Within DFT-r2SCAN, Sr₄Bi₂Sb in I4̄2d, tetragonal is found to have a unit-cell parameter a of 10.09 Å and a c-axis lattice parameter of 10.15 Å.